Simulation summary

Compound, Space group, Functional, Remark, Excess enthalpy over a mechanical mixture of Pmmm Ti2SiGe and Pmmm Hf2SiGe [meV/atom]
ordered Hf0.5Ti0.5Si0.5Ge0.5, Pmmm, GGA-PBEsol, doubtful: it includes the strain energy of another functional's geometry, 30.50